DFT results

With SevenNet-0 (machine-learned potential), we obtain for Ti3AlO6 (space group R3) a Voigt–Reuss–Hill shear modulus of 58.61 GPa, a Hill-averaged Young's modulus of 159.4 GPa, a maximum zone-centre phonon frequency ω_max of the modelled cell of 589.3 cm-1 and an excess enthalpy over a mechanical mixture of R-3c Al2O3 and R-3c Ti2O3 of 43.58 meV atom⁻¹.
Calculations on Sc3In2N5 (space group C2/m) with PET-OMAD-S (machine-learned potential) yield a Voigt–Reuss–Hill shear modulus of 112.0 GPa, a Hill-averaged Young's modulus of 279.4 GPa, a νH of 0.247, a polycrystalline longitudinal sound velocity of 7.358 km s⁻¹, a vt (polycrystal) of 4.262 km s⁻¹ and a Debye temperature from elastic wave velocities of 620.3 K.
Calculations on Li2Ga2SeS3 (space group Cm) with PET-OMAD-S (machine-learned potential) yield a Voigt–Reuss–Hill shear modulus of 17.01 GPa, a Hill-averaged Young's modulus of 44.80 GPa, a maximum zone-centre phonon frequency ω_max of the modelled cell of 485.7 cm-1, an excess enthalpy over a mechanical mixture of R3m LiGaS2 and R3m LiGaSe2 of 27.01 meV atom⁻¹, a νH of 0.317 and a polycrystalline longitudinal sound velocity of 4.354 km s⁻¹.
With PET-OMAD-S (machine-learned potential), we obtain for YSc2AlN4 (space group P2/m) a Voigt–Reuss–Hill shear modulus of 127.8 GPa and a Hill-averaged Young's modulus of 313.7 GPa.